DFT results

[r²SCAN+rVV10] C₁₅H₁₁BrF₃NO₂S (P2₁, monoclinic): cell volume per atom = 11 Å³ per atom
[r2SCAN] BaMg₂PtZn (I4mm, tetragonal): cell volume per atom = 24 Å³ per atom
[r2SCAN] V₂Cu₃Sb₄ (P6₃/mmc, hexagonal): cell volume per atom = 19 Å³ per atom
[r²SCAN+rVV10] Cs₃AcU₂Se₆ (C2/m, monoclinic): cell volume per atom = 36 Å³ per atom